Simulation summary

(0001)-oriented β-Si3N4 with 6.0 NH2 and 6.0 NH surface species per nm², band of the symmetric N-H stretch of weakly hydrogen-bonded NH2 bonded to Si (the lower in wavenumber of 2 such; 2 modes per cell) at the reacting site after the step N-H* + MoCl5 → N-MoCl4* + HCl, 1.5 nm² supercell by r²SCAN+rVV10 (remark: not checked against measurements; the product may have lower forms) -> I_IR per cell (E ⊥ surface) 55 km/mol
Si(100)-(2×1):H with one H bonded to each Si of every dimer, band of the bend of SiH bonded to three Si (16 modes per cell), 1.2 nm² supercell by DFT-PBEsol (remark: not checked against measurements) -> I_IR per cell (E ⊥ surface) 1.1 km/mol
SiO2(101) (α-cristobalite, 4.9 single silanols/nm²), band of the antisymmetric deformation of CH3 bonded to C (4 modes per cell) at the reacting site after the step O-H* + Hf(MeCp)2Me(OMe) → O-Hf(MeCp)2(OMe)* + CH4, 1.6 nm² supercell by DFT-PBEsol (remark: not checked against measurements; the product may have lower forms; rough, from few k-points) -> total in-plane IR intensity per cell (both components added) 13 km/mol
hydroxylated α-Al2O3(0001) (15.3 bridging OH/nm²), band of the O-H stretch of hydrogen-bonded OH bonded to two Al (the higher in wavenumber of 2 such; 2 modes per cell) at the reacting site after the step O-H* + O-MoF5* → (O)2MoF4* + HF (earlier: MoF6 binds at O-H and loses F as HF), 1.4 nm² supercell by r²SCAN+rVV10 (remark: not checked against measurements; the product may have lower forms) -> I_IR per cell (E ⊥ surface) 53 km/mol
hydroxylated m-HfO2(-111) surface (OH coverage: 2.3 nm⁻² terminal, 2.3 nm⁻² bridging), band of the scissor of CH2 bonded to C and Zn (one mode per cell) at the reacting site after the step O-H* + ZnEt2 → O-ZnEt* + C2H6, 1.3 nm² supercell by DFT-PBEsol (remark: not checked against measurements; the product may have lower forms) -> I_IR per cell (E ⊥ surface) 2.1 km/mol
otherwise H-covered 4H-SiC(000-1) with bilayer steps, band of the antisymmetric Si-H stretch of SiH3 bonded to Si (one mode per cell) at the reacting site after the step SiH4(g) → SiH3* + H* (at an atom of a step's edge and the lower terrace's nearest (bare Si and bare C); with very narrow terraces), 2.6 nm² supercell by DFT-PBEsol (remark: not checked against measurements; the product may have lower forms) -> I_IR per cell (E ⊥ surface) 0.0 km/mol
diamond(111), with one H on each top C atom, band of the symmetric Si-C stretch of CH3 bonded to Si (one mode per cell) at the reacting site after the step C-H* + SiMe3(NMe2) → C-SiMe3* + HNMe2, 0.9 nm² cell by DFT-PBEsol (remark: not checked against measurements; the product may have lower forms; rough, from few k-points) -> total in-plane IR intensity per cell (both components added) 0.0 km/mol
bare AlN(10-10), band of the antisymmetric deformation of CH3 bonded to Si (mixed with the antisymmetric deformation of CH3 bonded to Al and Si; 4 modes per cell) at the reacting site after the step SiMe3(NMe2) → SiMe3* + NMe2*, 0.9 nm² supercell by rev-vdW-DF2 (remark: not checked against measurements; the product may have lower forms) -> I_IR per cell (E ⊥ surface) 1.6 km/mol
bare (111)-oriented Cu, band of the bend of NH bonded to C and two Cu (the 2nd highest in wavenumber of 4 such; one mode per cell) at the reacting site after the step aniline → NHPh* + H* (aniline dissociates at a bond to H), 0.9 nm² supercell by DFT-PBEsol (remark: not checked against measurements; the product may have lower forms) -> I_IR per cell (E ⊥ surface) 7.2 km/mol
clean GaN(0001)-2×2 with Ga adatoms, band of the Ga-H stretch of GaH bonded to three N (one mode per cell) at the reacting site after the step H2(g) → H* + H* (at an adatom and the nearest rest atom (bare Ga and bare Ga)), 1.0 nm² supercell by rev-vdW-DF2 (remark: not checked against measurements; the product may have lower forms) -> I_IR per cell (E ⊥ surface) 13 km/mol
hydroxyl-covered wurtzite-type ZnO(0001) with 5.6 bridged OH groups per nm², band of the Mo-O stretch of O bonded to Mo (one mode per cell) at the reacting site after the step O-H* + MoO2Cl2 → O-MoO2Cl* + HCl, 1.1 nm² supercell by DFT-PBEsol (remark: not checked against measurements; the slab has an unscreened polarization field; the product may have lower forms) -> I_IR per cell (E ⊥ surface) 100 km/mol